r²SCAN gives LaMg<sub>6</sub>In<sub>2</sub> intermetallic (P4/mmm) a reflectance (450 nm) of 76 %, a reflectance (550 nm) of 70 %, a reflectance (633 nm) of 72 % and a reflectance (650 nm) of 72 %.
r²SCAN+U gives the cesium beryllium plutonium fluoride CsBe<sub>2</sub>PuF<sub>8</sub> (C2) a sizes of spin moments (with spin-orbit coupling, Pu) of 4.27 μB and a net spin moment (with spin-orbit coupling) of 4.86 μB per formula unit.
r²SCAN shifted to the HSE06 gap predicts that the potassium barium niobium oxide KBa<sub>2</sub>Nb<sub>3</sub>O<sub>10</sub> (P4/mmm) has an onset of direct absorption at 1 per μm of 3.82 eV, a calculated onset above band gap of 0.99 eV, an onset of direct absorption at 10 per μm of 4.29 eV, a direct absorption at 589 nm of 0.00 per μm and an efficiency of an ideal solar cell 0.5 μm thick by direct absorption of 0.2 %.
r²SCAN predicts that Heusler LuNi<sub>2</sub>Sn (Fm-3m) has a mean Bader charge (Lu) of 1.50 e, a mean Bader charge (Ni) of -0.65 e and a mean Bader charge (Sn) of -0.21 e.
r²SCAN predicts that K<sub>2</sub>PbSi<sub>4</sub>O<sub>10</sub> (P-1) has a field gradient Vzz (Pb) of -20.9 ×10²¹ V/m² and a field gradient's asymmetry (Pb) of 0.68.
r²SCAN gives the silver zinc fluoride Ag<sub>2</sub>ZnF<sub>5</sub> (Cmcm) a states at the Fermi level of 0.23 per eV per atom.
r²SCAN+rVV10 predicts that C19H20INO3 (P1) has a bulk over shear modulus of 2.44, a longitudinal sound speed of 3.48 km/s, a transverse sound speed of 1.79 km/s, a mean sound speed of 2.01 km/s, a Debye temperature of 280 K and a minimum lattice thermal conductivity of 0.86 W/(m K).
r²SCAN+rVV10 predicts that Rb<sub>2</sub>SnTeS<sub>2</sub> (C2/m) has an electron density of states mass of 0.60 m_e, an effective density of conduction states at 300 K of 1.2e+19 per cm³, a distance to the next conduction band of 0.27 eV, a hole mass of 1.3 m_e, a hole density of states mass of 1.4 m_e and an effective density of valence states at 300 K of 4.4e+19 per cm³.
r²SCAN gives CoIr<sub>4</sub> intermetallic (R-3m) a net moment of 0.4 μB per atom.
HSE gives the rubidium thallium copper fluoride RbTl<sub>2</sub>Cu<sub>2</sub>F<sub>7</sub> (I4/mmm) a sizes of the largest moments within atomic spheres (Cu) of 0.83 μB.
r²SCAN+rVV10 gives the strontium phosphide Sr<sub>2</sub>P (Cmce) a nearest neighbours (Sr–P) of 3.00 Å.
r²SCAN gives Ba<sub>2</sub>Ca<sub>4</sub>Ni intermetallic (I4/mmm) a volume of 48 Å³ per atom.
r²SCAN+rVV10 gives Rb2LaThS4 (P2/m) a nearest neighbours (Th–S) of 2.82 Å, a nearest neighbours (La–S) of 2.92 Å and a nearest neighbours (Rb–S) of 3.28 Å.
r²SCAN with spin–orbit coupling predicts that the cesium lanthanum bismuth selenide Cs<sub>2</sub>LaBiSe<sub>4</sub> (P2/m) has a r2SCAN gap with the coupling of 1.58 eV.
r²SCAN gives Sc4PdPt2 (R-3m) an energy of formation of -1.1 eV per atom.
r²SCAN+rVV10 predicts that the cesium calcium tin bromide Cs<sub>2</sub>CaSnBr<sub>6</sub> (Fm-3m) has a calculated least direct gap with spin-orbit coupling of 3.33 eV.